Crystal & System & Theory & Remark & log₁₀[k(200 °C)/s⁻¹] & log₁₀[k(300 °C)/s⁻¹] & log₁₀[k(400 °C)/s⁻¹] \\
\hline
H penetration into Ru(10$\bar{1}$1) & the most weakly bound atom of an adsorbed layer of 15.1 H atoms/nm² (10 per cell), with the others left on the surface, from its most stable site on the surface to that up to 2.15 Å deep, no tunneling & r2SCAN+rVV10 + harmonic transition-state theory on rescaled rev-vdW-DF2 geometries and vibrations & not checked against measurements; the saddle leads to a state with another adatom moved & -2.1 & 0.6 & 2.4 \\